The (010) surface of ZrPt6Zn5 (Cmmm) (6.0 Å film) was studied in r2SCAN, where its work function equals 4.7 eV.
Within PBEsol, GaAl4P2As3 (I-4m2) is found to have a frequency of the lowest Γ-point optical mode (negative values denote imaginary frequencies) of 71.75 1/cm.
Within PBEsol, a (001)-oriented film of Nb$_{2}$Cu (thickness ~9 Å, Cr replacing the outermost Nb atoms) is found to have an average DOS within approximately ±0.2 eV of the Fermi level of 0.981 states/eV per atom, a spin polarization near the Fermi level of -23.97 % and a largest local magnetic moment (spin contribution) of 2.121 μ_B.
Within rVV10, Se2F (P1) is found to have a computed largest gap near E$_{F}$ of 0.669 eV and a computed energy gap between occupied and unoccupied states of 0.669 eV.
Within MACE-MPA-0 (machine-learned potential), Cd$_{2}$SnGeP$_{2}$As$_{2}$ (C2) is found to have a modulus of rigidity (Hill average) of 18.97 GPa, a Hill-averaged Young's modulus of 51.34 GPa, a highest Gamma-point phonon wavenumber of the calculated cell of 303.9 1/cm, a formation energy referenced to the I212121 phases of CdSnPAs and CdGePAs of -0.005 meV per atom, a polycrystalline Poisson's ratio ν (Hill average) of 0.353 and a v$_{L}$ (polycrystal) of 4.094 km s⁻¹.
Within PBEsol, Ta$_{6}$Ru$_{5}$Rh (C2/m) is found to have an average DOS within approximately ±0.4 eV of the Fermi level of 0.633 states/eV per atom, a modulus of rigidity (Hill average) of 95.62 GPa, a Hill-averaged Young's modulus of 256.6 GPa, a polycrystalline Poisson's ratio ν (Hill average) of 0.342, a v$_{L}$ (polycrystal) of 5.131 km s⁻¹ and a transverse acoustic velocity v$_{T}$ in polycrystalline form of 2.515 km s⁻¹.
Within BEEF-vdW, Fe substituting for Al (site 3 of 5) in InAl5N4P2 (Cm) (1 in 15) is found to have an average DOS within approximately ±0.4 eV of the Fermi level of 0.102 states/eV per atom, a spin polarization near the Fermi level of -34.11 %, a total magnetization of the cell of 3.744 μ_B and a largest local magnetic moment (spin contribution) of 3.149 μ_B.
Within PBEsol, Mn substituting for Ti (site 1 of 2) in Ti2Ir2Co2GaAl (P-4m2) (1 in 8) is found to have an average DOS within approximately ±0.4 eV of the Fermi level of 0.450 states/eV per atom, a spin polarization near the Fermi level of 48.20 %, a total magnetization of the cell of 11 μ_B and a largest local magnetic moment (spin contribution) of 3.213 μ_B.